Simulation summary

## a-SiO2 slab with a surface OH concentration of 4.1 per nm², reaction O-H* + Si3H8 → O-SiH2(SiH3)* + SiH4 (first ligand exchange), 1.45 nm² supercell
RPBE//r2SCAN+rVV10 results
remark: r2SCAN+rVV10 missed its lab check on barriers; one patch of a glass that a learned potential made
Ea (from the adsorbed state): 1.70 eV
TS energy relative to isolated reactants: 2.14 eV
reverse energy barrier from the product state before desorption: 2.49 eV
overall energy barrier including desorption (largest rise from any state to a subsequent one): 2.14 eV

## slab of Ge(110) whose top-layer atoms are each capped with one H, etch step (*Ge)(*GeH)2Ge• + BCl3(g) → (*Ge)(*GeH)2GeCl + BCl2(g) (the dangling bond taking Cl from BCl3), 1.36 nm² surface cell
RPBE//r2SCAN+rVV10 results
remark: r2SCAN+rVV10 missed its lab check on barriers; semilocal DFT tends to lower or remove radicals' barriers
energy barrier from the adsorbed reactants to the transition state: 1.48 eV
TS energy relative to isolated reactants: 1.68 eV
overall energy barrier (largest increase from any state to a subsequent one, including desorption): 1.68 eV